{"compound": "cubic LiBr (100) deposited on tetragonal K2HgO2 (001)", "method": "r2SCAN+rVV10", "work per unit area to separate the interface into two free surfaces [J/m^2]": 0.244, "smallest cross-interface atomic separation [Å]": 3.33, "potential step due to the interface dipole [eV]": 0.856}
{"compound": "hexagonal BN (0001) deposited on hexagonal Si3N4 (0001), lattice match 2", "method": "r2SCAN+rVV10", "work per unit area to separate the interface into two free surfaces [J/m^2]": 0.418, "smallest cross-interface atomic separation [Å]": 1.67, "potential step due to the interface dipole [eV]": 0.154}
{"compound": "orthorhombic MoO3 (100) deposited on hexagonal MoTe2 (0001)", "method": "r2SCAN+rVV10", "work per unit area to separate the interface into two free surfaces [J/m^2]": 0.215, "smallest cross-interface atomic separation [Å]": 3.25, "potential step due to the interface dipole [eV]": 1.23}
{"compound": "interface between Re (0001) and Ta2C (01−11)", "method": "r2SCAN+rVV10", "reversible work per unit area to separate the interface into two free surfaces [J/m^2]": 4.66, "W_adh (upper limit 2 × metal surface energy) [J/m^2]": 4.66, "Young's contact angle [°]": 63.1, "interlayer distance at the interface [Å]": 2.09}
{"compound": "fcc Cu (100) deposited on hexagonal AlN (10-10), lattice match 2", "method": "r2SCAN+rVV10", "remark": "this method failed a lab check: work of separation", "work per unit area to separate the interface into two free surfaces [J/m^2]": 2.18}
{"compound": "monoclinic HfZrO4 (001) [ferroelectric hafnia (100)] deposited on cubic Xe (111)", "method": "r2SCAN+rVV10", "work per unit area to separate the interface into two free surfaces [J/m^2]": 0.201, "smallest cross-interface atomic separation [Å]": 3.54, "potential step due to the interface dipole [eV]": 0.275}
{"compound": "rhombohedral NaErS2 (0001) deposited on rhombohedral KErS2 (0001)", "method": "r2SCAN+rVV10", "work per unit area to separate the interface into two free surfaces [J/m^2]": 1.31, "smallest cross-interface atomic separation [Å]": 3.01, "potential step due to the interface dipole [eV]": 1.54}
{"compound": "hexagonal Nb4AlC3 (0001) deposited on orthorhombic MgSiN2 (010)", "method": "r2SCAN+rVV10", "remark": "this method failed a lab check: work of separation", "work per unit area to separate the interface into two free surfaces [J/m^2]": 2.73}